* BaAlH₅ (space group Pna2₁): r2SCAN elastic shear modulus 25.3 GPa, Young's modulus E 62.5 GPa, Poisson ratio 0.24, ρ_calc 3.43 g cm⁻³, modulus of hydrostatic compression 39.6 GPa, Ranganathan–Ostoja-Starzewski anisotropy index 0.29
* Ca₂Ir₄Ge₃Si (space group P4̄m2): r2SCAN average partial charge on calcium by Bader partitioning 1.44 e, average partial charge on iridium by Bader partitioning -1.25 e, average partial charge on germanium by Bader partitioning 0.35 e, average partial charge on silicon by Bader partitioning 1.04 e
* SrPt₃Sb₂ (space group C2/m): r2SCAN total DOS at the Fermi energy calculated with SOC 0.47 per eV per atom
* RbNa₂Cu₃As₂ (space group R3̄m): r2SCAN atomic volume 21.6 Å³ per atom
* Tl₄I₃F (space group Immm): r²SCAN+rVV10 shifted to the HSE06 gap refractive index n along [100] at λ = 589 nm 2.53, index of refraction for b-polarized light (589 nm) 2.54, index of refraction for c-polarized light (589 nm) 2.49
* SrY₄Pd₅ (space group P4/mmm): r2SCAN ħω_p 5.05 eV, RMS Fermi velocity 6.20 ×10⁵ m/s, ρλ 12.6 ×10⁻¹⁶ Ω m², smallest principal plasma frequency 3.99 eV, max. plasma freq. 5.50 eV, product of bulk resistivity and mean free path (ρ_0λ) along the optimal axis 11.0 ×10⁻¹⁶ Ω m²
* KFeTc₂O₈ (space group C2/m): HSE06 calculated bandgap energy 0.00 eV
* Zn2InF8 (space group P-1): r²SCAN+rVV10 in-plane effective mass of holes 4.3 m0, valence band DOS mass 6.5 m0, N_v at 300 K 4.2e+20 cm^-3, energy offset ΔE to the next same-spin valence band 0.20 eV, energy spacing ΔE between the α- and β-spin valence-band tops 0.34 eV
* TlCoZrS3 (space group P21/m): r2SCAN largest spin magnetic moment in an atom-centered sphere 1.75 μB
* TaNiSi (space group P2₁/m): r2SCAN real part of the dielectric constant at a wavelength of 633 nm 8.4, imaginary part of the dielectric function at 633 nm 21
* Tl2CrF5 (space group P4/mmm): r²SCAN+U modulus of the Cr atomic spin moment with SO coupling 2.39 μB
* C15 LaNi₂: r2SCAN DOS(E_F) 0.50 per eV per atom
* LiEu2Pd4Si3 (space group P-4m2): r2SCAN Pd–Si nearest-neighbor distance 2.43 angstrom, Li–Pd nearest-neighbor distance 2.49 angstrom, Eu–Pd nearest-neighbor distance 3.22 angstrom
* HfZn (space group Cmcm): r2SCAN CIELAB lightness L* 72, CIELAB red-green coordinate a* 1, color parameter b* 5, CIE 1976 a,b chroma 5
* Ag₁₀Ge₃S₁₁ (space group P1̄): r2SCAN hole effective mass at 19 degrees from the crystallographic a direction 1.1 m0, hole effective mass at 10° from [101̄] 2.7 m0, hole effective mass at 11° from the normal to the ac plane 5.8 m0
* MgHg3Te4 (space group Pmn21): r²SCAN+rVV10 effective mass of electrons along the crystallographic c axis 0.056 m0, a-axis electron effective mass 0.057 m0, effective electron mass in the b direction 0.060 m0
* SrAu2Sn (space group Pnma): r2SCAN heat of formation -0.63 eV per atom
* K₉Fe₂S₇ (space group P2₁3): HSE06 calculated minimum direct band gap 2.92 eV
* Ca₅SeS₄ (space group C2/m): r2SCAN m_h* (∥ b) 0.52 m0, hole effective mass at 20 degrees from the crystallographic a direction 0.98 m0, hole effective mass m_h* at 20° from the (001) normal 1.3 m0
* Mg3MnIr2 (space group Fd-3m): r2SCAN Mn–Ir nearest-neighbor distance 2.55 angstrom, Mg–Ir nearest-neighbor distance 2.79 angstrom
* Ag₂CdSiTeS₃ (space group Cm): r2SCAN 46 component of the elastic stiffness tensor in Voigt notation -0.7 GPa
* SrTi4O8 (space group P-1): r²SCAN+U 24 component of the elastic stiffness tensor in Voigt notation 5.9 GPa, 25 component of the elastic stiffness tensor in Voigt notation -2.8 GPa, 26 component of the elastic stiffness tensor in Voigt notation 21.1 GPa, 34 component of the elastic stiffness tensor in Voigt notation 2.0 GPa, 35 component of the elastic stiffness tensor in Voigt notation -2.6 GPa, 36 component of the elastic stiffness tensor in Voigt notation 2.5 GPa
* Y₃PtGa₃Sn₂ (space group P6̄2m): r2SCAN Pt–Ga nearest-neighbor distance 2.71 angstrom, Y–Pt nearest-neighbor distance 2.86 angstrom, Ga–Sn nearest-neighbor distance 2.92 angstrom
* PtSnSb (space group P21/c): r2SCAN average partial charge on platinum by Bader partitioning -1.06 e, average partial charge on tin by Bader partitioning 0.70 e, average partial charge on antimony by Bader partitioning 0.35 e
* CaYAu₂ (space group Amm2): r2SCAN calcium 3d density of states at the Fermi energy per eV per calcium atom 0.36, yttrium 4d density of states at the Fermi energy per eV per yttrium atom 0.93, gold 5d density of states at the Fermi energy per eV per gold atom 0.036
* Sc₂SiAs (space group Cmcm): r2SCAN ħω_p 2.86 eV, RMS Fermi velocity 4.56 ×10⁵ m/s, ρλ 28.3 ×10⁻¹⁶ Ω m², smallest principal plasma frequency 2.31 eV, max. plasma freq. 3.63 eV, product of bulk resistivity and mean free path (ρ_0λ) along the optimal axis 16.7 ×10⁻¹⁶ Ω m²
* Pt₁₂Al₃Sb (space group P4/mmm): r2SCAN platinum 5d density of states at the Fermi energy per eV per platinum atom 0.56, aluminum 3p density of states at the Fermi energy per eV per aluminum atom 0.021, antimony 5s density of states at the Fermi energy per eV per antimony atom 0.001, antimony 5p density of states at the Fermi energy per eV per antimony atom 0.048
* NpSnBr₅ (space group P2₁/m): r²SCAN+rVV10 in-plane effective mass of holes 5.8 m0, valence band DOS mass 9.1 m0, N_v at 300 K 6.9e+20 cm^-3, energy offset ΔE to the next same-spin valence band 0.00 eV, energy spacing ΔE between the α- and β-spin valence-band tops 1.07 eV
* CaAu₁₁Al (space group C2/m): r2SCAN volume-normalized absorption cross section of a small nanosphere in water (400–700 nm) 25 μm²/μm³, volume-normalized absorption cross section of a small nanosphere in water (700–1350 nm) 3.3 μm²/μm³
* Sc₃Mg₃Rh₂ (space group P6̄2m): r2SCAN scandium 3d density of states at the Fermi energy per eV per scandium atom 0.88, rhodium 4d density of states at the Fermi energy per eV per rhodium atom 0.24
* Fr₄RbHg₃F₁₂ (space group Im3̄m): r2SCAN average partial charge on francium by Bader partitioning 0.94 e, average partial charge on rubidium by Bader partitioning 0.90 e, average partial charge on mercury by Bader partitioning 1.38 e, average partial charge on fluorine by Bader partitioning -0.74 e
* Sr2GdBiO6 (space group P21/c): r2SCAN Bi 6p orbital occupancy per atom 1.1, occupied Bi 6p band centre relative to the VBM -3.60 eV, O 2p orbital occupancy per atom 5.1, occupied O 2p band centre relative to the VBM -1.46 eV